one Mn atom on a free-standing 1H-MoTe₂ sheet with an O impurity on one Te site of the upper surface (at its adsorption site for approach from above) was studied in r²SCAN+rVV10 (remark: this method missed its lab check), where its h above the central plane of the sheet equals 2.84 Å.
Within DLPNO-CCSD(T)/CBS//B3LYP-D4 plus ωB97M-V/SMD solvation, the aqueous oxidation of the Si-P bond of SiH2(OH)-PH2 (a cluster model of phosphorus-doped silicon) by H2O2 (3 further explicit waters, etchant at 1 mol/L, multistep oxidation) (remark: this method missed its lab check) is found to have a G(reactant complex) − G(separated reactants) at 25 °C of 30.0 kJ/mol, a relative Gibbs energy of intermediate 1 (adduct, 25 °C, separated reactants = 0) of 85.7 kJ/mol, a Gibbs free energy change from the isolated reactants to the second transition state (hydrogen transfer) at 25 °C of 95.2 kJ/mol, a ΔG(separated reactants → adduct Int2) at 25 °C of 49.0 kJ/mol, a Gibbs energy of the third transition state relative to the separated reactants (P-O forms, Si-P breaks, O-O breaks and 2 H transfers, 25 °C) of 96.5 kJ/mol and a ΔG of the product complex vs. separated reactants (25 °C) of -407.5 kJ/mol.
A F–vacancy defect pair (F_O–V_Ga) in beta-Ga₂O₃ (ground-state configuration in each charge state) was studied in HSE06 (remark: not checked against measurements), where its defect relaxation volume for q = 0 equals -0.8 Å^3.
the first transition state in the aqueous cleavage of the Si-C bond of SiF3-CH3 (a cluster model of a low-k organosilicate) by HF2⁻ (1 further explicit water, etchant at 1 mol/L, associative path; at this point: Si-F forms and H transfer) was studied in B3LYP-D4/C-PCM, where its silicon–carbon separation along the bond to the leaving group equals 1.828 Å, its imaginary-mode frequency ν_i (magnitude) equals 84 cm⁻¹, its Si···F distance for the bond being formed equals 2.448 Å and its ∠(incoming group···central atom–leaving group) equals 84 degrees.
the CoBr⁻ + CO⁺ ion-pair channel of gas-phase CoBr(CO) under electron impact was studied in r²SCAN-D4//ωB97X-D3(BJ) (remark: not checked against measurements; a ground state's spin is unsure), where its thermochemical threshold E_th(0 K) equals 14.51 eV.
Within HSE06 on r²SCAN+rVV10 geometries, a free-standing (001) film of 2 cation layers cut from polar orthorhombic (Pca21) ZrO2 (polar axis c, with 1 × (F⁻ added on the positive face and O replaced by F on the negative face) per 27 Å² cell, faces named by its polarization as cut) (remark: not checked against measurements; the film left that phase as it relaxed, and what it became depends on the search; the k-mesh can miss a band edge) is found to have an ionization energy at the positive polar face of 9.59 eV, an ionization potential of the negatively polarized surface of 8.65 eV, an electron affinity of the positive polar surface of 4.30 eV, an EA of the negatively polarized surface of 3.37 eV and a calculated band gap (counting any surface states) of 5.28 eV.
Within LDA on r²SCAN+rVV10 geometries, a Pb vacancy at the 180° domain wall on (100) in tetragonal PbTiO₃ (under SrTiO₃ epitaxial constraint on a and b, charge state -2, defect at (0, 0, 0) in paraelectric-cell coordinates, wall area per defect 65 Å²) (remark: not checked against measurements; uncorrected for its images' field, which can attract the wall) is found to have a defect binding energy at the domain wall, where positive values favor binding of 0.198 eV and an absolute domain-to-domain energy difference of the defect of 0.000 eV.
Substitutional Si on the Ga site (Si_Ga) in wurtzite GaN (ground-state configuration in each charge state) was studied in r2SCAN (remark: not checked against measurements), where its lowest principal value of the defect elastic dipole, q = +1, Fermi energy at the valence-band maximum (expansion positive) equals -7.9 eV, its intermediate principal component of the defect elastic dipole in charge state +1, Fermi energy at the valence-band maximum, positive for a defect that expands the host equals -4.9 eV and its elastic dipole tensor, max. principal value (q = +1, E_F at VBM, > 0 for expansion) equals -4.9 eV.
Within PBEsol, Cl segregated at the Σ9 (114)[11̄0] symmetric tilt grain boundary in fcc Rh (solute concentration at the boundary of 1 atom/1.23 nm²) (remark: only its sign in r2SCAN was checked against measurements; the fracture surfaces are metastable) is found to have a solute-induced change in the work of separation per solute atom in the Rice-Wang model, lowest-energy site on either fracture surface (negative = embrittling) of -4.41 eV.
the gas-phase dissociation SeCl(NCO)⁻ → Se(NCO)⁻ + Cl was studied in ωB97M-V//ωB97X-D3(BJ) (remark: not checked against measurements), where its ΔE of dissociation at 0 K equals 2.22 eV.
Within TASK, a V_O centre in the near-interface region of the SiO₂/4H-SiC(11̄00) system (1.2 Å from interface 2 in a-SiO₂, coordinated by 2 Si) (remark: one site in one model; shallow levels aren't counted; the defect moves or rebonds away from this site) is found to have a lowest-formation-energy charge state with the Fermi level at the valence band edge of 4H-SiC of 0.00 e and a stable charge state at the CBM of 4H-SiC of -2 e.
A C-vacancy complex (C_Ge–V_Ge) in diamond-cubic Ge [Fd3̄m] (M_tot = 1 μ_B at q = -1, M_tot = 2 μ_B at q = -2) was studied in DD-r²SCAN (remark: the spin is unsure; depends on the cell's size; from an extrapolated curve; such barriers missed their lab check, and real ones can be far lower), where its classical barrier to electron trapping by the defect in charge state -1, from configuration-coordinate curves equals 0.19 eV.
An O atom (bonded to 2 In and 2 Zn at 1.98 to 2.22 Å) in amorphous In-Ga-Zn oxide (In:Ga:Zn = 4:2:3) (defect-free, quenched sample 2) was studied in LAK on r²SCAN geometries (remark: such values missed their lab check; a learned potential made the glass), where its ¹⁷O quadrupole coupling constant (C_Q) equals 1.33 MHz.
Within rev-vdW-DF2, the band of the rock of CH2 bonded to C and Si (mixed with the bend of NH bonded to two Si; rock of CH2 bonded to two C; the lower in wavenumber of 2 such; one mode per cell) at the reacting site after the step N-H* + Si(nPr)Cl3 → N-Si(nPr)Cl2* + HCl on β-Si₃N₄(0001) with 6.0 NH₂/nm² and 6.0 NH/nm² (in-plane cell area of 1.5 nm²) (remark: not checked against measurements; the product may have lower forms; less sure, as it couples to atoms that were held) is found to have an infrared intensity per cell for polarization perpendicular to the surface of 4.9 km/mol.
Within r²SCAN ΔSCF on HSE06 geometries, an As atom (bonded to 1 Al at 2.42 Å, 1 As at 2.52 Å, 1 Ga at 2.64 Å and 1 In at 2.66 Å; 1.3 Å into the In0.5Ga0.5As from the interface) in a stack of Al₂O₃/In₀.₅Ga₀.₅As(001) stack (As-terminated substrate) (remark: atoms' shifts narrowly missed their lab check; one small model of the interface; the alloy is an ordered stand-in) is found to have a core-level shift (CLS) of As 3d from its mean binding energy at interior sites of the In₀.₅Ga₀.₅As of 0.07 eV.
o-HfO₂ (Pca2₁, polar) (epitaxially strained to the (011) plane of the polar phase at +2% biaxial strain, in its own lowest-energy orientation) was studied in HSE06 on r²SCAN+rVV10 geometries (remark: not checked against measurements), where its energy above the polar Pca2_1 film equals -0.1 meV per formula unit.
the decomposition of surface-bound SiHI to surface-bound SiI and hydrogen adatom on Cu(111) was studied in harmonic transition-state theory on RPBE//rev-vdW-DF2, where its log10(k_f/s⁻¹) at 200 °C equals 11.0, its log10(k_f/s⁻¹) at 300 °C equals 11.3, its log10(k_f/s⁻¹) at 400 °C equals 11.5 and its log10 of the reverse reaction rate per site in s⁻¹ at unit coverages and 300 °C equals 10.6.
B-Nb₂O₅ was studied in optB88-vdW//rev-vdW-DF2 (remark: not checked against measurements; has imaginary modes), where its formation energy per atom equals -2.90 eV per atom. When Nb2O5 (phase not stated) is measured, the formation enthalpy is -462.96 kcal/mol (298 K).
Within transition-state theory on ωB97M-V//r²SCAN+rVV10, tris(dimethylamino)silane adsorbed on amorphous SiO2 with 4.1 OH per nm² (1.45 nm² cell) (remark: not checked against measurements; one patch of a glass that a learned potential made; the slab has a lower form) is found to have an Arrhenius parameter E_a of molecular desorption at 250 °C of 1.13 eV, a decadic logarithm of the molecular desorption rate constant in s⁻¹ at 150 °C of 6.4, a decadic logarithm of the molecular desorption rate constant in s⁻¹ at 250 °C of 9.0, a decadic logarithm of the molecular desorption rate constant in s⁻¹ at 350 °C of 10.7 and a decadic logarithm of the molecular desorption rate constant in s⁻¹ at 450 °C of 11.9.
An O atom (bonded to 1 Ga and 2 Zn at 1.79 to 1.93 Å) in amorphous In-Ga-Zn-O (In:Ga:Zn = 1:3:6) (defect-free, melt-quenched sample 4) was studied in LAK on r²SCAN geometries (remark: such values missed their lab check; a learned potential made the glass; the sign means little, as η is near 1), where its ¹⁷O quadrupole coupling constant (C_Q) equals -4.36 MHz.
Within HSE06, Nb₂InC MAX phase [P6₃/mmc] (after r2SCAN structural relaxation) is found to have a specific Sharvin conductance, (0001) plane of 0.381 ×10¹⁵ S/m², a specific Sharvin conductance, (101̄0) plane of 0.546 ×10¹⁵ S/m², a specific Sharvin conductance, (112̄0) plane of 0.541 ×10¹⁵ S/m² and a specific Sharvin conductance, (101̄1) plane of 0.544 ×10¹⁵ S/m².
Within r2SCAN, heavily doped SiGe (F-43m) with 3.12% substitution of Si by Sn ([Sn] = 7.3×10²⁰ cm⁻³) (ordered alloy phase, periodic dopants in the neutral charge state, undoped r2SCAN lattice vectors, spin-orbit effects omitted) (remark: not checked against measurements) is found to have a CB group velocity divided by that of the pristine host, corrected for supercell folding and taken at the level one electron per impurity atom would reach of 1, an unfolded conduction-band spectral weight at the Fermi level expected for one electron per dopant of 97 %, a relative Sn weight in conduction-band states at the one-electron-per-dopant filling level of 1.7 % and a site-projected conduction-band weight (replaced atom, before doping, at the level reached with one electron per dopant) of 1.5 %.
Within r²SCAN+rVV10, a shorted capacitor of wurtzite AlN (0001) between Nb(110) electrodes (8 cation planes thick, bcc Nb strained to fit the film, abrupt single-domain model, at the interface that the polarization points away from) (remark: not checked against measurements) is found to have an interface distance d from the film's terminal cations to the electrode's first atomic layer of 2.65 Å, an electrode rumpling (first atomic layer) of 0.31 Å, a Bader charge per unit area of the electrode half nearer the interface of 5.30 e/nm², an average atoms-in-molecules (AIM) charge q(N) of the film's outermost nitrogen of -2.25 e and a greatest out-of-plane protrusion of the film's N atoms past its interfacial cation layer of 0.72 Å.
An O atom (neighbours Ga at 1.85 Å (which has 4 O), Ga at 1.88 Å (3 O), Zn at 2.18 Å (5 O); 2.71 Å from the defect) at an O vacancy (charge 0; the missing O was bonded to 3 Ga; nearest metals Ga at 1.5 Å, Ga at 1.9 Å, Ga at 2.5 Å, Ga at 3.1 Å and Ga at 3.5 Å) in amorphous GaZnO_x (Ga/Zn = 5/1) was studied in HSE06 on r²SCAN geometries (remark: such values missed their lab check; a learned potential made the glass; the sign means little, as η is near 1), where its ¹⁷O quadrupole coupling constant (C_Q) equals 3.87 MHz and its electric-field-gradient (EFG) asymmetry η equals 0.93.